First-principles data

Task: estimate the r²SCAN result for W2Ta (space group C2/m).
Answer: volume 16.5 Å³ per atom

Task: estimate the r²SCAN result for CsOsO4 (space group I41/a).
Answer: zz component of the Cs electric-field-gradient tensor in its principal axis system -2.38 ×10²¹ V/m², Cs quadrupolar asymmetry parameter ηQ 0.00, Cs quadrupolar coupling magnitude 0.197 MHz, highest Cs NQR frequency 0.042 MHz, zz component of the O electric-field-gradient tensor in its principal axis system 6.68 ×10²¹ V/m² and O quadrupolar asymmetry parameter ηQ 0.93

Task: estimate the r²SCAN result for Zn3Mg6Sr2 (space group P-62m).
Answer: mean Bader atomic volume of strontium 22.3 Å³, mean Bader atomic volume of magnesium 16.4 Å³ and mean Bader atomic volume of zinc 46.7 Å³

Q: What does r²SCAN give for Pu2Pt4GaSi3 (space group P-4m2)?
A: The DOS at the Fermi level is 0.70 per eV per atom.